| formula | symmetry | method | result |
|---|---|---|---|
| rock-salt europium monoxide | - | r²SCAN | orbital-resolved DOS at E<sub>F</sub> for Eu 5d (eV⁻¹ per Eu atom) 0.076; orbital-resolved DOS at E<sub>F</sub> for Eu 4f (eV⁻¹ per Eu atom) 0.80; orbital-resolved DOS at E<sub>F</sub> for O 2p (eV⁻¹ per O atom) 0.054 |
| MgZr<sub>2</sub>Pd<sub>3</sub> | P-3m1 | r²SCAN | orbital-resolved DOS at E<sub>F</sub> for Zr 4d (eV⁻¹ per Zr atom) 1.30; orbital-resolved DOS at E<sub>F</sub> for Pd 4d (eV⁻¹ per Pd atom) 0.26 |
| BaMg4AgZn2 | R-3m | r²SCAN | orbital-resolved DOS at E<sub>F</sub> for Ba 5d (eV⁻¹ per Ba atom) 1.31; orbital-resolved DOS at E<sub>F</sub> for Ag 4d (eV⁻¹ per Ag atom) 0.020; orbital-resolved DOS at E<sub>F</sub> for Zn 3d (eV⁻¹ per Zn atom) 0.004 |
| Mn<sub>3</sub>SiN | Cmcm | r²SCAN | orbital-resolved DOS at E<sub>F</sub> for Mn 3d (eV⁻¹ per Mn atom) 0.61; orbital-resolved DOS at E<sub>F</sub> for Si 3p (eV⁻¹ per Si atom) 0.23; orbital-resolved DOS at E<sub>F</sub> for N 2p (eV⁻¹ per N atom) 0.11 |
| Ti6AuZn5 | Cmmm | r²SCAN | orbital-resolved DOS at E<sub>F</sub> for Ti 3d (eV⁻¹ per Ti atom) 0.78; orbital-resolved DOS at E<sub>F</sub> for Au 5d (eV⁻¹ per Au atom) 0.11; orbital-resolved DOS at E<sub>F</sub> for Zn 3d (eV⁻¹ per Zn atom) 0.014 |
| Mg<sub>14</sub>AgGa | Amm2 | r²SCAN | orbital-resolved DOS at E<sub>F</sub> for Ag 4d (eV⁻¹ per Ag atom) 0.036; orbital-resolved DOS at E<sub>F</sub> for Ga 4s (eV⁻¹ per Ga atom) 0.078; orbital-resolved DOS at E<sub>F</sub> for Ga 4p (eV⁻¹ per Ga atom) 0.47 |
| Ni<sub>6</sub>Pt<sub>5</sub> | P1 | r²SCAN | orbital-resolved DOS at E<sub>F</sub> for Ni 3d (eV⁻¹ per Ni atom) 0.82; orbital-resolved DOS at E<sub>F</sub> for Pt 5d (eV⁻¹ per Pt atom) 0.45 |
| Sr<sub>2</sub>MgGa<sub>3</sub>Sn<sub>4</sub> | P-4m2 | r²SCAN | orbital-resolved DOS at E<sub>F</sub> for Sr 4d (eV⁻¹ per Sr atom) 0.17; orbital-resolved DOS at E<sub>F</sub> for Ga 4s (eV⁻¹ per Ga atom) 0.12; orbital-resolved DOS at E<sub>F</sub> for Ga 4p (eV⁻¹ per Ga atom) 0.19; orbital-resolved DOS at E<sub>F</sub> for Sn 5s (eV⁻¹ per Sn atom) 0.066; orbital-resolved DOS at E<sub>F</sub> for Sn 5p (eV⁻¹ per Sn atom) 0.26 |
| WFe<sub>3</sub> | Immm | r²SCAN | orbital-resolved DOS at E<sub>F</sub> for W 5d (eV⁻¹ per W atom) 0.64; orbital-resolved DOS at E<sub>F</sub> for Fe 3d (eV⁻¹ per Fe atom) 0.36 |
| HfTaMnFe | P4mm | r²SCAN | orbital-resolved DOS at E<sub>F</sub> for Hf 5d (eV⁻¹ per Hf atom) 0.16; orbital-resolved DOS at E<sub>F</sub> for Ta 5d (eV⁻¹ per Ta atom) 0.14; orbital-resolved DOS at E<sub>F</sub> for Mn 3d (eV⁻¹ per Mn atom) 0.18; orbital-resolved DOS at E<sub>F</sub> for Fe 3d (eV⁻¹ per Fe atom) 0.28 |
| Ni<sub>2</sub>Rh<sub>3</sub>Pt<sub>3</sub> | Pmmm | r²SCAN | orbital-resolved DOS at E<sub>F</sub> for Ni 3d (eV⁻¹ per Ni atom) 1.09; orbital-resolved DOS at E<sub>F</sub> for Rh 4d (eV⁻¹ per Rh atom) 1.12; orbital-resolved DOS at E<sub>F</sub> for Pt 5d (eV⁻¹ per Pt atom) 0.72 |
| CrMnAs2 | P-3m1 | r²SCAN | orbital-resolved DOS at E<sub>F</sub> for Cr 3d (eV⁻¹ per Cr atom) 0.37; orbital-resolved DOS at E<sub>F</sub> for Mn 3d (eV⁻¹ per Mn atom) 0.31; orbital-resolved DOS at E<sub>F</sub> for As 4s (eV⁻¹ per As atom) 0.040; orbital-resolved DOS at E<sub>F</sub> for As 4p (eV⁻¹ per As atom) 0.28 |
| Zr<sub>5</sub>FeSn<sub>3</sub> | P6<sub>3</sub>/mcm | r²SCAN | orbital-resolved DOS at E<sub>F</sub> for Zr 4d (eV⁻¹ per Zr atom) 0.85; orbital-resolved DOS at E<sub>F</sub> for Fe 3d (eV⁻¹ per Fe atom) 0.36; orbital-resolved DOS at E<sub>F</sub> for Sn 5s (eV⁻¹ per Sn atom) 0.007; orbital-resolved DOS at E<sub>F</sub> for Sn 5p (eV⁻¹ per Sn atom) 0.11 |
| La3SbPO | P21/m | r2SCAN+rVV10 | orbital-resolved DOS at E<sub>F</sub> for La 5d (eV⁻¹ per La atom) 0.62; orbital-resolved DOS at E<sub>F</sub> for La 4f (eV⁻¹ per La atom) 0.057; orbital-resolved DOS at E<sub>F</sub> for Sb 5s (eV⁻¹ per Sb atom) 0.004; orbital-resolved DOS at E<sub>F</sub> for Sb 5p (eV⁻¹ per Sb atom) 0.090; orbital-resolved DOS at E<sub>F</sub> for P 3p (eV⁻¹ per P atom) 0.051; orbital-resolved DOS at E<sub>F</sub> for O 2p (eV⁻¹ per O atom) 0.044 |
| HfPt<sub>6</sub>Cu | P4/mmm | r²SCAN | orbital-resolved DOS at E<sub>F</sub> for Hf 5d (eV⁻¹ per Hf atom) 0.33; orbital-resolved DOS at E<sub>F</sub> for Pt 5d (eV⁻¹ per Pt atom) 0.91; orbital-resolved DOS at E<sub>F</sub> for Cu 3d (eV⁻¹ per Cu atom) 0.43 |
| Ni<sub>6</sub>(P<sub>3</sub>O<sub>10</sub>)(P<sub>2</sub>O<sub>7</sub>)<sub>2</sub> | P2<sub>1</sub>/m | r2SCAN+U | orbital-resolved DOS at E<sub>F</sub> for Ni 3d (eV⁻¹ per Ni atom) 0.41; orbital-resolved DOS at E<sub>F</sub> for P 3p (eV⁻¹ per P atom) 0.004; orbital-resolved DOS at E<sub>F</sub> for O 2p (eV⁻¹ per O atom) 0.31 |